Calculated properties

When the reaction MoF6 → MoF5* + F* on monoclinic HfO<sub>2</sub>(001) (aminated, bridging NH<sub>2</sub>: 3.8 nm⁻², bridging OH: 3.8 nm⁻²) (supercell area of 1.06 nm²) is calculated with HSE06-D3(BJ)//r2SCAN+rVV10 (remark: r2SCAN+rVV10 missed its lab check on barriers; includes a surface proton's move; other bonds change too; the slab has a lower form), the activation barrier (from the adsorbed state) is 0.26 eV. When MoCl5 adsorbed on a full inhibitor layer of pentanenitrile (bound by BuCN → C5H8N* + ½ H2; 2.8 per nm²), less one molecule per cell, on clean (100) surface of TiN (cell footprint 1.78 nm², gas pressure set to 10 Pa) is calculated with transition-state theory on optB88-vdW//r2SCAN+rVV10 (remark: not checked against measurements; its electronic state is in doubt; with estimated vibrations), the log10 of the equilibrium fractional coverage by the intact molecule, ignoring reactions (400 °C) is 0.0. When the reaction O-[C5H10F3Si]* + MoCl5 → O-MoCl4* + [C5H10F3Si]Cl at a full inhibitor layer of (dimethylamino)dimethyl(3,3,3-trifluoropropyl)silane (bound by SiMe2(C2H4CF3)(NMe2) + H* → SiC5H10F3* + C2H7N; 2.1 per nm²) on amorphous SiO2 with 4.1 OH per nm² (1.45 nm² cell) is calculated with optB88-vdW//r2SCAN+rVV10 (remark: not checked against measurements; one patch of a glass that a learned potential made; the slab has a lower form), the transition-state energy (relative to the separated reactants) is 1.49 eV, the activation barrier (from the adsorbed state) is 2.30 eV, the reaction energy (from the separated reactants to the adsorbed products) is 0.12 eV and the reaction energy (from the separated reactants to the separated products) is 0.51 eV. When the reaction C3H7O* → C3H6O + H* at a full inhibitor layer of isopropanol (bound by iPrOH → C3H7O* + ½ H2; 3.4 per nm²) on bare Cu(111) (1.48 nm² cell) is calculated with RPBE//r2SCAN+rVV10 (remark: r2SCAN+rVV10 missed its lab check on layers' densities and losses), the activation barrier is 1.17 eV, the reaction energy (to the adsorbed products) is 0.22 eV, the reaction energy (to the separated products) is -0.28 eV and the desorption energy of the gaseous product is -0.50 eV.